Calculated properties

Ag$_2$Sn [Cmcm] | DFT (r2SCAN) | net moment 0.00 μB per atom
InMo$_3$Se$_3$ [P6$_3$/m] | r2SCAN+rVV10 | net moment 0.00 μB per atom
Rb$_2$GeCl$_6$ [Fm-3m] | r2SCAN+rVV10 | net moment 0.00 μB per atom
Mg$_2$Zn$_2$Mo$_5$N$_9$ [R3m] | DFT-PBEsol | net moment 0.00 μB per atom